Q: What does transition-state theory on optB88-vdW//r²SCAN+rVV10 give for the reaction [C6H5N]H* + Hf(NMe2)4 → [C6H5N]Hf(NMe2)3* + HNMe2 (Hf(NMe2)4 = tetrakis(dimethylamido)hafnium) at a full inhibitor layer of aniline (bound by aniline → C6H6N* + ½ H2; 4.0 per nm²) on Ru(0001), with a quarter layer of O in hcp hollows (2×2) (1.76 nm² cell, gas at 10 Pa) (remark: not checked against measurements; from a constrained structure, not a true saddle; with estimated vibrations)?
A: The base-10 logarithm of the unimolecular rate constant from the adsorbed state in s⁻¹ at 250 °C is -30.4.

Q: What does transition-state theory on optB88-vdW//r²SCAN+rVV10 give for the reaction [C2H6N]* + MoO2Cl2 → Cl* + [C2H6N]MoO2Cl at a full inhibitor layer of (dimethylamino)trimethylsilane (bound by SiMe3(NMe2) + F* → C2H6N* + SiC3H9F; 2.5 per nm²), less one molecule per cell, on amorphous HfO2 with 6.7 × 10¹⁴ F atoms/cm² (1.19 nm² slab cell, gas phase at 10 Pa) (remark: not checked against measurements; one patch of a glass that a learned potential made; the slab has a lower form; with estimated vibrations)?
A: The base-10 logarithm of the unimolecular rate constant from the adsorbed state in s⁻¹ at 400 °C is -3.6.

Task: estimate the transition-state theory on rev-vdW-DF2//r²SCAN+rVV10 result for the reaction [C5H8O2]H* + RuO4 → [C5H8O2]ORuO2(OH)* at a full inhibitor layer of pivalic acid (bound by tBuCOOH → C5H9O2* + ½ H2; 3.9 per nm²) on bare (100) face of TiN (1.78 nm² slab cell, gas phase at 10 Pa) (remark: not checked against measurements; an unconfirmed saddle; each molecule is taken to wait as the bound ion; its electronic state is in doubt; the adsorbed precursor is ionized, so this holds only at about one per cell; the reference layer relaxed to a lower form; with estimated vibrations).
Answer: base-10 logarithm of the unimolecular rate constant from the adsorbed state in s⁻¹ at 250 °C -3.2

Task: estimate the transition-state theory on rev-vdW-DF2//r²SCAN+rVV10 result for the reaction Ru(EtCp)2 → Ru(EtCp)* + EtCp* (Ru(EtCp)2 = bis(ethylcyclopentadienyl)ruthenium) at a full inhibitor layer of (dimethylamino)trimethylsilane (bound by SiMe3(NMe2) → SiC5H14N* + ½ H2; 1.9 per nm²) on pristine Cu(110) (1.08 nm² slab cell, gas phase at 10 Pa) (remark: not checked against measurements; a surface atom is drawn up, over an unknown barrier; from a constrained structure, not a true saddle; the inhibitors move aside, over an unknown barrier; with estimated vibrations).
Answer: base-10 logarithm of the unimolecular rate constant from the adsorbed state in s⁻¹ at 250 °C -23.3

Task: estimate the transition-state theory on rev-vdW-DF2//r²SCAN+rVV10 result for the reaction O-H* + Ni(dmap)2 → O-Ni(dmap)* + Hdmap (Ni(dmap)2 = bis(1-dimethylamino-2-propoxo)nickel) at a full inhibitor layer of (dimethylamino)trimethylsilane (bound by SiMe3(NMe2) + H* → SiC3H9* + C2H7N; 2.8 per nm²) on amorphous SiO2 with 4.1 OH per nm² (1.45 nm² cell, gas at 10 Pa) (remark: not checked against measurements; crowded by its periodic images; from a constrained structure, not a true saddle; its electronic state is in doubt; one patch of a glass that a learned potential made; the slab has a lower form; with estimated vibrations).
Answer: base-10 logarithm of the unimolecular rate constant from the adsorbed state in s⁻¹ at 250 °C -23.8

Task: estimate the transition-state theory on rev-vdW-DF2//r²SCAN+rVV10 result for the reaction Hf(MeCp)2Me2 → Hf(MeCp)Me2* + MeCp* (Hf(MeCp)2Me2 = dimethylbis(methylcyclopentadienyl)hafnium) at a full inhibitor layer of acetic acid (bound by AcOH → C2H3O2* + ½ H2; 7.4 per nm²) on bare W(110) (1.48 nm² cell, gas at 10 Pa) (remark: not checked against measurements; a surface atom is drawn up, over an unknown barrier; from a constrained structure, not a true saddle; its electronic state is in doubt; the inhibitors move aside, over an unknown barrier; with estimated vibrations).
Answer: base-10 logarithm of the unimolecular rate constant from the adsorbed state in s⁻¹ at 250 °C -77.8

Task: estimate the transition-state theory on ωB97M-V//r²SCAN+rVV10 result for the reaction O-[C3H9Si]* + ZnEt2 → O-ZnEt* + [C3H9Si]Et (ZnEt2 = diethylzinc) at a full inhibitor layer of (dimethylamino)trimethylsilane (bound by SiMe3(NMe2) + H* → SiC3H9* + C2H7N; 2.7 per nm²) on amorphous Al2O3 with 7.2 OH per nm² (1.11 nm² cell, gas at 10 Pa) (remark: not checked against measurements; one patch of a glass that a learned potential made; the slab has a lower form; with estimated vibrations).
Answer: base-10 logarithm of the unimolecular rate constant from the adsorbed state in s⁻¹ at 250 °C -6.0